With DFT-r2SCAN, we obtain for tetragonal La₃Al₂O₇ in I4/mmm, no. 139 an E_form of -3.48 eV atom⁻¹.

With RPBE, we obtain for a (210) slab of cubic Ni₄N an E_surf of 1.47 J m-2.

With DFT-HSE06, we obtain for orthorhombic Hf₂N₂Te in Immm, no. 71 an atomic volume of 19.1 Å³ per atom.

Calculations on Li4FeCoN2 in P-3m1 with DFT-r2SCAN yield a crystal density of 3.25 g cm⁻³, a decomposition energy (negative if stable) of 79 meV atom⁻¹, an E_coh of 3.53 eV atom⁻¹ and a DOS at the Fermi level of 0.05 per eV per atom.

Calculations on Rh5Zn2In5 in Pmn21 with r2SCAN+rVV10 yield a magnetic moment per atom of 0.00 μ_B/atom.

Calculations on Rh2ZrSn in I4/mmm with DFT-r2SCAN yield an atomic volume of 16.9 Å³ per atom.

Calculations on a (023) slab of orthorhombic Zr₄GeN₂ in Cmcm, no. 63 with DFT-r2SCAN yield an E_vac − E_F of 3.39 eV.

With DFT-r2SCAN, we obtain for triclinic Li₄GaAl₃O₈ in P1, no. 1 a modulus of rigidity of 59 GPa and a modulus of elasticity of 148 GPa.

Calculations on tetragonal BeAlVO₄ in P4₁22, no. 91 with DFT-r2SCAN yield a K_0 of 220 GPa.

With DFT-r2SCAN, we obtain for the (01-14) surface of La3GeTe2 in P-3m1 (remark: on (01−14), next to Ge and La) a dissociative adsorption barrier of gas-phase H₂ (r2SCAN) of 0.19 eV, a H₂ dissociation barrier relative to the adsorbed molecule at the r2SCAN level of 0.33 eV, a r²SCAN transition state energy for dissociative chemisorption of H₂ of 0.19 eV and an adsorption energy ΔE_ads of H₂ dissociated into neighboring fragments, calculated with r2SCAN of -0.11 eV.

Calculations on Yb2ScTaO6 in P-1 with DFT-r2SCAN yield an E_form of -3.44 eV atom⁻¹.

Calculations on the neutral Ag vacancy in monoclinic Na₄Ag₂MnCl₈ in C2/m, no. 12 (under silver-rich conditions) with r2SCAN+rVV10 yield a defect formation energy of 1.06 eV.

Calculations on Ir3Si4 in Pnma with DFT-r2SCAN yield a magnetic moment per atom of 0.00 μ_B/atom.

With DFT-r2SCAN, we obtain for hexagonal LuV₁₇B₃₆ in P6/mmm, no. 191 a crystal density of 5.55 g cm⁻³, a decomposition energy (negative if stable) of 18 meV atom⁻¹, an E_coh of 6.41 eV atom⁻¹ and a DOS at the Fermi level of 0.37 per eV per atom.

With DFT-HSE06, we obtain for pyrochlore La₂Sn₂O₇ a computed smallest direct gap of 4.39 eV. In the lab, it shows a band gap of 4.5 eV (pyrochlore).

Calculations on Th6PtCd2 in P-62m with DFT-r2SCAN yield a crystal density of 11.60 g cm⁻³, a decomposition energy (negative if stable) of 32 meV atom⁻¹, an E_coh of 5.16 eV atom⁻¹ and a DOS at the Fermi level of 1.14 per eV per atom.